First-principles data

compound & space group & case & method & result \\
\hline
intermetallic Ca$_{2}$Zn$_{6}$Ga & P-3m1, No. 164 & (10-11) slab, Ca termination above Zn & r²SCAN & tensile surface stress averaged over directions 0.8 N/m \\
strontium aluminum arsenide (Sr$_{3}$AlAs$_{3}$) & Cmce, No. 64 & point defect As$_{\mathrm{Al}}$ & r2SCAN+rVV10 with HSE06 band edges & zero phonon line (electron capture at charge +1) 0.97 eV; relaxation energy (electron capture at charge +1) 0.29 eV; mean phonon energy (electron capture at charge +1) 22 meV; lower bound on the Huang Rhys factor (electron capture at charge +1) 13.2; classical barrier to nonradiative capture (electron capture at charge +1) 0.40 eV; emission peak if radiative (electron capture at charge +1) 0.68 eV \\